{"compound": "CuPt-ordered Ga0.5Al0.5As", "space_group": "R3m, rhombohedral", "system": "(0001) biaxial strain, ε = +1.2%", "method": "HSE06@PBE", "calculated band gap [eV]": 1.10}